Calculated properties

crystal, space group, case, theory, remark, result
β-Ga₂O₃, -, "K at the Ga position (K_Ga), at the 4i position with 6 O nearest neighbours at 2.00 Å on average", r²SCAN, -, "nearest-neighbour K–O distance, charge state -1 2.28 Å; displacement of K from the lattice site in charge state -1 0.34 Å; nearest-neighbour K–O distance, charge state -2 2.29 Å; displacement of K from the lattice site in charge state -2 0.25 Å"
bixbyite In₂O₃, #206, "K at the In position (K_In), lattice site of multiplicity 8 and Wyckoff letter a, bonded to 6 O, bond lengths averaging 2.18 Å", HSE06, this charge state isn't settled, "nearest-neighbour K–O distance, charge state +4 2.40 Å; displacement of K from the lattice site in charge state +4 1.30 Å; nearest-neighbour K–O distance, charge state +1 2.37 Å; displacement of K from the lattice site in charge state +1 0.90 Å; nearest-neighbour K–O distance, charge state -2 2.51 Å; displacement of K from the lattice site in charge state -2 0.00 Å"
monoclinic HfO2, P21/c, interstitial K, DD-RSH-CAM, this charge state isn't settled, "nearest-neighbour K–O distance, charge state -1 2.22 Å"
tetragonal ZrO₂, -, interstitial K atom (Kᵢ), r²SCAN, -, "nearest-neighbour K–O distance, charge state 0 2.33 Å"
cuprite Cu₂O, -, interstitial K atom (Kᵢ), DD-RSH-CAM, the guest may have taken a host atom's site; this charge state isn't settled, "nearest-neighbour K–O distance, charge state +1 2.38 Å"
HfSiO₄, #141, interstitial K atom (Kᵢ), DD-RSH-CAM, -, "nearest-neighbour K–O distance, charge state +1 2.21 Å"
Si₂ON₂, #36, K at the Si position (K_Si), HSE06, -, "nearest-neighbour K–O distance, charge state +2 2.37 Å; displacement of K from the lattice site in charge state +2 2.57 Å; nearest-neighbour K–O distance, charge state +1 2.37 Å; displacement of K from the lattice site in charge state +1 2.32 Å; nearest-neighbour K–N distance, charge state -1 2.49 Å; displacement of K from the lattice site in charge state -1 2.73 Å"
ZnInGaO₄, #160, K at the Ga position (K_Ga), r²SCAN, -, "nearest-neighbour K–O distance, charge state -1 2.28 Å; displacement of K from the lattice site in charge state -1 0.05 Å; nearest-neighbour K–O distance, charge state -2 2.30 Å; displacement of K from the lattice site in charge state -2 0.18 Å"
α-MoO₃, -, interstitial K atom (Kᵢ), r2SCAN+rVV10, -, "nearest-neighbour K–O distance, charge state +1 2.24 Å"
α-Al₂O₃, #167, interstitial K atom (Kᵢ), DD-RSH-CAM, this charge state isn't settled, "nearest-neighbour K–O distance, charge state -1 2.17 Å; nearest-neighbour K–O distance, charge state -2 2.22 Å"
alpha-SnO, -, K at the Sn position (K_Sn), DD-RSH-CAM, -, "nearest-neighbour K–O distance, charge state -1 2.58 Å; displacement of K from the lattice site in charge state -1 0.29 Å"
rhombohedral BaTiO3, R3m, interstitial K, HSE06, this charge state isn't settled, "nearest-neighbour K–O distance, charge state +1 2.22 Å; nearest-neighbour K–O distance, charge state 0 2.23 Å"
anatase TiO₂, -, interstitial K atom (Kᵢ), r²SCAN, -, "nearest-neighbour K–O distance, charge state +1 2.28 Å"